DFT results

hexagonal Zr4GeC2S (11-20) (P-6m2), d_slab = 6.7 Å by HSE (remark: doubtful: it includes the strain energy of another functional's geometry) => surface formation energy 2.2 J m⁻²
hexagonal Sc2ZrS3 (P6_3/mmc), Hf substituting for Zr, 1/6 substitution by GGA-PBEsol => energy of substitution 0.5 eV